Calculated properties

* Al6Zn2Ni (No. 189), (10-10) surface, d_slab = 11.9 Å: DFT-LDA density of states within about 0.2 eV of the Fermi energy 0.336 states/eV per atom
* Al2MnTi (No. 123), (110) surface, d_slab = 3.9 Å: DFT (PBEsol) density of states within about 0.2 eV of the Fermi energy 0.992 states/eV per atom, spin polarization ratio near the Fermi energy -31.64 %, largest on-site spin moment 2.770 μ_B
* FeCoGa (I4mm): HSE12s density of states within about 0.2 eV of the Fermi energy 0.384 states/eV per atom, spin polarization ratio near the Fermi energy -54.80 %, largest on-site spin moment 3.307 μ_B
* CuAg3, (0001)-oriented film, thickness ≈ 9 Å, Au substituted for the outermost Ag: DFT (PBEsol) density of states within about 0.2 eV of the Fermi energy 0.234 states/eV per atom
* Pt5Co (No. 189): HISS density of states within about 0.2 eV of the Fermi energy 0.650 states/eV per atom, spin polarization ratio near the Fermi energy -68.22 %, largest on-site spin moment 2.448 μ_B
* Ti3Nb3GeSi2 (P-62m), (10-10) surface, 17.7 Å film: DFT (r2SCAN) density of states within about 0.2 eV of the Fermi energy 0.635 states/eV per atom
* Zr4C2TeSe (No. 187), (11-20) surface, d_slab = 6.9 Å: hybrid DFT (HSE06) density of states within about 0.2 eV of the Fermi energy 0.397 states/eV per atom
* CuAuCaGe2 (No. 119): DFT (r2SCAN) density of states within about 0.2 eV of the Fermi energy 0.295 states/eV per atom